Simulation summary

I-42d MgSiAs2(110) on I-42d AgAlS2(110), fit 2 / r2SCAN+rVV10 with HSE06 band edges (remark: this method missed its lab check) / barrier height for holes going from MgSiAs2 to AgAlS2: 1.34 eV / barrier height for electrons going from AgAlS2 to MgSiAs2: -0.09 eV
CaNb2O6 (100) [Pbcn] with a Zr3Al3C5 (0001) [P6_3/mmc] overlayer / r2SCAN+rVV10 (remark: this method failed a lab check: work of separation) / ideal work of separation (W_sep): 1.96 J m⁻²
crystalline TaAlN2 on amorphous Al2O3 with 2 O/nm² between them / r2SCAN (remark: a learned potential made the glass) / metal work function after separation from the dielectric: 4.588 eV / rigid work of separation: 3.228 J m⁻²
MgB9N (0001) [R-3m] with a NbIr3 (111) [Pm-3m] overlayer / r2SCAN+rVV10 / shortest interatomic distance across the interface: 2.23 angstrom / interface dipole: 0.97 eV
a-Al2O3 covered by Pt3Ru / r2SCAN (remark: a learned potential made the glass; this method failed a lab check: effective work function on HfO₂) / effective work function: 5.291 eV
Zr3O (11-23) [R-3c] with a TiRe (100) [Pm-3m] overlayer / r2SCAN+rVV10 / ideal work of separation (W_sep): 5.43 J m⁻² / shortest interatomic distance across the interface: 2.21 angstrom / ΔΦ (TiRe relative to Zr3O): 0.72 eV
Ba3V2O8 (01-12) [R-3m] with a Co2MnSi (110) [Fm-3m] overlayer / r2SCAN+rVV10 / shortest interatomic distance across the interface: 1.94 angstrom / interface dipole: 1.64 eV
Cu2ZnGeSe4 (101) [I-42m] with a NbP (103) [I4_1md] overlayer / r2SCAN+rVV10 (remark: this method failed a lab check: work of separation) / ideal work of separation (W_sep): 1.09 J m⁻²